r2SCAN+rVV10 run on (101)-oriented α-cristobalite SiO₂ capped with 4.9 Cl atoms per nm² of surface, reaction Cl* + RuO4 → RuO4Cl* (bound by one of its O in the place of that Cl), surface cell area 1.63 nm² finished: dTS(Ru–Cl) of the bond formed in the reaction = 2.76 Å, dTS(O–Si) of the bond formed in the reaction = 1.91 Å, dTS(Cl–Si) of the bond cleaved in the reaction = 2.22 Å, lower bound on the imaginary frequency of the transition state = 59 1/cm, zero-point vibrational energy (ZPVE) correction to the transition-state energy vs separated reactants = 0.01 eV
rev-vdW-DF2//r2SCAN+rVV10 run on clean TiN(100) surface, reaction Ru(chd)(CO)3 → Ru(chd)(CO)2* + CO* (Ru(chd)(CO)3 = tricarbonyl(1,3-cyclohexadiene)ruthenium) at a full inhibitor layer of ethanol (bound by EtOH → C2H5O* + ½ H2; 6.7 per nm²), less one molecule per cell,, surface cell area 1.78 nm² (remark: not checked against measurements; an unconfirmed saddle) finished: apparent activation energy relative to the separated reactants = 1.43 eV, activation energy from the adsorbed state = 1.98 eV, change in transition-state energy due to the inhibitor (inhibited − uninhibited, most favorable site on each) = 1.89 eV
transition-state theory on ωB97M-V//r2SCAN+rVV10 run on amorphous HfO₂ with 6.7 OH per 100 Å² of surface, tetrakis(dimethylamido)hafnium adsorbed on a full inhibitor layer of butyltrihydroxysilane (bound by Si(nBu)(OH)3 + OH* → SiC4H11O3* + H2O; 4.2 per nm²), surface cell area 1.19 nm² (remark: not checked against measurements; one patch of a glass that a learned potential made; the reference layer relaxed to a lower form; with estimated vibrations) finished: Arrhenius activation energy of molecular desorption at 250 °C = 0.72 eV, log10 of the first-order rate constant for molecular desorption in s⁻¹ at 150 °C = 10.5, log10 of the first-order rate constant for molecular desorption in s⁻¹ at 250 °C = 12.2
transition-state theory on rev-vdW-DF2//r2SCAN+rVV10 run on bare W(110), SiH3(NSi2H6) adsorbed on a full inhibitor layer of butanethiol (bound by BuSH → C4H9S* + ½ H2; 6.1 per nm²), less one molecule per cell,, 1.48 nm² cell, gas at 10 Pa (remark: not checked against measurements; its electronic state is in doubt; the reference layer relaxed to a lower form; with estimated vibrations) finished: log10(equilibrium coverage) of the molecularly adsorbed species at 250 °C, as a fraction of sites and with reactions neglected = -9.1